Computed values

| formula | symmetry | theory | net magnetic moment μ [μB/atom] |
|---|---|---|---|
| BaPtSe6 | R-3 | DFT (PBE) | 0.00 |
| Pt2ZrSe6 | P-31m | r²SCAN+rVV10 | 0.00 |
| YGa | Cmcm | DFT (PBE) | 0.00 |
| ThC4 | C2/m | r2SCAN meta-GGA | 0.00 |
| NaCaIBr2 | Cmcm | r²SCAN+rVV10 | 0.00 |
| Na2LiF3 | C2/m | DFT (PBEsol) | 0.00 |
| BaPdGe | P213 | r²SCAN+rVV10 | 0.00 |
| CaMgPd | P4/nmm | DFT (PBEsol) | 0.00 |
| RbKPb2O3 | R32 | r2SCAN meta-GGA | 0.00 |
| KSr3H3I4 | Pmm2 | r²SCAN+rVV10 | 0.00 |
| FeIrB4 | Pmm2 | r2SCAN meta-GGA | 0.15 |
| PbTiSiO5 | C2/c | r2SCAN meta-GGA | 0.00 |
| Rb2NaSbCl6 | Fm-3m | r²SCAN+rVV10 | 0.00 |
| Ba3Pb5S8 | R-3m | r2SCAN meta-GGA | 0.00 |
| Mo3Al8 | C2/m | r2SCAN meta-GGA | 0.00 |
| Na2BaNb2O7 | I4/mmm | r2SCAN meta-GGA | 0.00 |